crystal, symmetry, method, remark, formation energy from the elements [eV atom⁻¹]
Al8P5Bi3, Amm2, HSE06 hybrid DFT, -, -0.4
SmNiSi, I41md, SevenNet-0 (machine-learned potential), -, -0.8
In3AlGa2P3Sb3, P31m, r2SCAN meta-GGA, -, -0.3
Sc5Co4Ge, No. 123, PET-OMat-S (machine-learned potential), -, -0.4
MgHg6Te7, No. 160, vdW-DF2, doubtful: it includes the strain energy of another functional's geometry, -0.2
Pt2CuAl, No. 47, DFT (PBEsol), -, -0.7
Pd2Al, No. 194, BEEF-vdW, -, -0.7
HfWSe4, No. 164, optB88-vdW, -, -0.8
Sc3As2S, No. 164, PET-MAD-S 1.6 (machine-learned potential), -, -1.8
BaPdSb, P63/mmc, r2SCAN+SOC, -, -1.0
ordered Rb0.5Cs2.5As, No. 156, DFT (PBEsol), -, -0.3
ordered SnS0.25Se0.75, No. 65, SOGGA, -, -0.5